First-principles data

TiBi2SrO6 [R3, no. 146] | r2SCAN meta-GGA | band-gap shift per unit pressure: -27.1 meV/GPa | calculated volumetric deformation potential of the energy gap: 1.81 eV | calculated change in the smallest direct energy gap per unit volumetric strain: 1.59 eV | bulk modulus of elasticity: 66.8 GPa
C19H31ClN2O [P1, no. 1] | r²SCAN+rVV10 | electron DOS mass m_de: 9.5 m_e | CB effective density of states at 300 K: 7.4e+20 cm⁻³ | spacing of the two lowest CBs: 0.11 eV | hole effective mass m_p*: 24 m_e | hole density-of-states effective mass: 11 m_e | effective density of states at the valence band edge at 300 K: 8.9e+20 cm⁻³
Sn2Au3PdLa2 [P3m1, no. 156] | r2SCAN meta-GGA | heat of formation: -0.79 eV atom⁻¹
MnAg4Y3S8 [C2/m, no. 12] | r2SCAN meta-GGA | nearest-neighbour Mn–S distance: 2.41 Å | nearest-neighbour Ag–S distance: 2.45 Å | nearest-neighbour Y–S distance: 2.72 Å
Mn3FeSn2(PO4)6 [P1] | r²SCAN+U | Mn 3d orbital occupancy per atom: 5.1 | occupied Mn 3d band center relative to the valence band maximum: -2.72 eV | Fe 3d orbital occupancy per atom: 5.6 | occupied Fe 3d band center relative to the valence band maximum: -7.05 eV | Sn 5s orbital occupancy per atom: 0.7 | occupied Sn 5s band center relative to the valence band maximum: -9.54 eV
Pt4IrRh3 [I4/mmm, no. 139] | r2SCAN meta-GGA | elastic tensor component C11: 416 GPa | elastic tensor component C12: 214 GPa | elastic tensor component C13: 232 GPa | elastic tensor component C33: 406 GPa | elastic tensor component C44: 149 GPa | elastic tensor component C66: 122 GPa
CaRa3F8 [I4/mmm, no. 139] | r2SCAN meta-GGA | conduction-band effective mass: 0.52 m_e
Au5YLa4 [P4/mmm, no. 123] | r2SCAN meta-GGA | colour parameter L*: 83 | CIELAB a*: -12 | CIELAB b*: 16 | chroma C*: 20
Cr2Ca2O7 [C2/m, no. 12] | r²SCAN+U | nearest-neighbour Cr–O distance: 1.68 Å | nearest-neighbour Ca–O distance: 2.33 Å
ZrInTlSe3 [P21/m, no. 11] | r²SCAN+rVV10 | energy above the ground-state hull: 17 meV/atom | cohesive energy: 4.19 eV atom⁻¹ | theoretical density: 6.54 g/cm^3 | formation energy per atom including spin-orbit coupling: -0.988 eV atom⁻¹
RhCoGe [P4/nmm, no. 129] | r2SCAN meta-GGA | magnetic moment per atom: 0.57 μB/atom
In4NiLa [Cmcm, no. 63] | r2SCAN meta-GGA | heat of formation: -0.49 eV atom⁻¹
Fe2RhPt [Pmmm] | r2SCAN meta-GGA | unsigned on-site spin magnetic moment (Fe, w/ SOC): 3.33 μ_B
NpCaRb2Te4 [P2/m, no. 10] | r²SCAN+rVV10 | unsigned on-site spin magnetic moment (Np, w/ SOC): 3.11 μ_B
full-Heusler TlNa2Sb, 121Sb Mössbauer spectroscopy | r²SCAN+rVV10 | δ(Sb) relative to InSb: 0.16 mm/s | Mössbauer quadrupole coupling of antimony: 0.00 mm/s
Ca5Pt2Sn [I4/mcm] | r2SCAN meta-GGA (remark: metallic, and in good metals electrons carry most of the heat) | ratio of bulk modulus to shear modulus: 2.09 | longitudinal sound velocity: 3.64 km/s | transverse sound velocity: 1.97 km/s | v_m: 2.20 km/s | Debye temperature (Θ_D): 216 K | minimum lattice contribution to the thermal conductivity: 0.46 W/m-K
Ca2Ir2InSn3 [Cm], 193Ir Mössbauer spectrum | r2SCAN meta-GGA | average isomer shift relative to Ir metal: -0.06 mm/s
Sc2TiCu [P4/mmm] | r2SCAN meta-GGA | magnetic moment per atom: 0.00 μB/atom
Ba2ZnGa3 [Cm] | r2SCAN meta-GGA | main component V_zz of the EFG tensor at Zn: 0.86 ×10²¹ V/m² | asymmetry parameter of the electric field gradient at Zn: 0.80 | modulus of the zinc nuclear quadrupole coupling e²Qq/h: 2.55 MHz | highest Zn NQR frequency: 0.698 MHz
IrSnP [P21/c] | r2SCAN meta-GGA | wavelength of the reflectance dip: 580 nm | reflectivity at the dip: 35 %
CuIrF6 [C2/c] | r2SCAN meta-GGA | ratio of bulk modulus to shear modulus: 2.25 | longitudinal sound velocity: 3.45 km/s | transverse sound velocity: 1.82 km/s | v_m: 2.04 km/s | Debye temperature (Θ_D): 265 K | minimum lattice contribution to the thermal conductivity: 0.75 W/m-K
CoVTi2 [Fm-3m, no. 225] | r2SCAN meta-GGA | nearest-neighbour Ti–Co distance: 2.65 Å | nearest-neighbour Ti–V distance: 2.65 Å
Rh2GeAs [Pmn21, no. 31] | r2SCAN meta-GGA | real part of the relative permittivity at 633 nm: 12 | imaginary dielectric function ε_2(633 nm): 22
Ga3Pd2Zr2 [C2/m, no. 12] | r2SCAN meta-GGA | Zr 4d partial density of states at the Fermi level per eV per Zr atom: 0.67 | Pd 4d partial density of states at the Fermi level per eV per Pd atom: 0.19 | Ga 4s partial density of states at the Fermi level per eV per Ga atom: 0.015 | Ga 4p partial density of states at the Fermi level per eV per Ga atom: 0.22